Compound  Symmetry  Case  Theory  Remark  Result
ferroelectric LiTaO3  R3c  H on O's site  HSE06 hybrid DFT  the host's gap is unsure; this method missed its lab check  (+/0) defect level above the top of the valence band 5.00 eV; donor ionization energy (+/0) 0.49 eV
gaseous W(C6H6)  -  name: (benzene)tungsten  ωB97M-V without VV10//ωB97X-D3(BJ)  a ground state's spin is unsure  dipole moment 1.14 D
t-BaTiO3(001) (space group P4mm) between Rh-terminated RhAl(001) electrodes in short circuit  -  single-domain TiO2-terminated slab, 17 cation layers thick, CsCl-type RhAl constrained to the slab's in-plane lattice, abrupt contacts  LDA on r2SCAN+rVV10 geometries  the same calculation in r2SCAN+rVV10 missed its lab check; the electrode is strained by up to 5.7%; carriers spilled into the film in r2SCAN+rVV10, so barriers and fields reflect a pinned band edge, not the interface; includes any change in the interface's bonding  n-type SBH difference between polarization states (away from minus toward the electrode) 0.42 eV
Ta(CH3CH(CH2)CH3)F4* → TaF4* + CH3CH(CH2)CH3* on the Al-terminated Al3Ta(110) surface  -  -  harmonic transition-state theory on rev-vdW-DF2  this method missed its lab check on barriers; the barrier may be too low, as DFT didn't follow the whole path  200 °C forward rate constant, log10(k/s⁻¹) 7.5; 300 °C forward rate constant, log10(k/s⁻¹) 8.5; 400 °C forward rate constant, log10(k/s⁻¹) 9.1; log10 of the backward rate constant in site⁻¹ s⁻¹ at 300 °C and unit coverages 5.4
amorphous InGaZnO4 quenched at 270 K/ps  -  metal with a share of the trapped electrons at interstitial H (charge -1; with two electrons trapped on metals)  r2SCAN ΔSCF  not checked against measurements; a learned potential made the glass; without the cell's charged background, about 0.2 eV higher per unit of positive charge; most sites may ionize in a larger cell; some sites include a lasting rearrangement of the glass; most sites are probably less stable than at charge +1  Zn 2p XPS binding-energy shift from the element's average in the defect-free film (mean over 7 Zn-occupied sites) -0.21 eV; ΔEB(Zn 2p) relative to the Zn average in the defect-free film (minimum of 7 Zn sites) -0.59 eV; Zn 2p core-level shift (CLS) from the mean Zn 2p BE of the defect-free film, maximum across the 7 sites that are Zn 0.40 eV
β-Si3N4(0001) with 6.0 NH2 and 6.0 NH per nm²  -  etch step (*N)2GeF2 + HF(g) + H2O(g) → (*N)GeF3···*NH + H2O(g) (HF adding across the Ge-N back bond, with H2O as the proton's relay; once the site has reacted with 1 HF; Ge in place of the reacting Si atom; the site also has a dative bond to *NH2), 1.50 nm² cell  transition-state theory on HSE06-D3(BJ)//r2SCAN+rVV10  r2SCAN+rVV10 missed its lab check on barriers; a lower adsorbed state, with the proton already passed, may exist  log10 of the forward rate constant (s⁻¹) at 25 °C, starting from the adsorbed reactant -1.3; log10 of the forward rate constant (s⁻¹) at 250 °C, starting from the adsorbed reactant 4.0; log10 of the forward rate constant (s⁻¹) at 600 °C, starting from the adsorbed reactant 6.8
F at the coincidence interface of Mo(110) with Ta-terminated WC-type TaN(0001)  -  one solute atom per 1.05 nm², matched at 15:14 surface cells, rotated by 0.4°, TaN strained by 1.4% and -0.7%  RPBE  not checked against measurements; an idealized interface, with no sites tried inside the TaN  segregation energy at the most stable site, relative to a substitutional site in bulk Mo (negative = favorable segregation) -1.46 eV
gas-phase dissociation VO(OMe) → V(OMe) + O  -  -  CCSD(T)//ωB97X-D3(BJ)  not checked against measurements; some of this molecule's thresholds have a large triples correction  BDE(0 K) 6.72 eV
substrate-free HfO2 film with a thickness of 3 cation layers, cut parallel to the (100) plane of the polar Pca21 crystal  -  without surface passivation, polar axis along [001]  r2SCAN+rVV10  not checked against measurements  energy of the uncleaved crystal above the bulk monoclinic phase (space group P21/c) 44.8 meV per cation
hydrogen-terminated 4H-SiC(0001) surface with one H bonded to each topmost Si  -  reaction Mo(CO)6 → Mo(CO)5* + CO, surface cell area 0.98 nm²  ωB97M-V//r2SCAN+rVV10  r2SCAN+rVV10 missed its lab check on barriers; on the hexagonally stacked one of this polytype's two terraces; the saddle may be that of another motion  activation barrier relative to the adsorbed state 1.41 eV; transition-state energy referenced to the reactants at infinite separation 1.05 eV
Pt2Al3  P-3m1, No. 164  Pt-Al divacancy  RPBE  not checked against measurements  binding energy of the complex (Al vacancy and Pt vacancy, isolated defects minus complex) 0.40 eV
SiFI2(ads) → SiI2(ads) + F(ads) on C54-TiSi2(131) (Si/Ti termination, a < b < c)  -  -  RPBE//rev-vdW-DF2  not checked against measurements  reaction energy with each species adsorbed separately -0.26 eV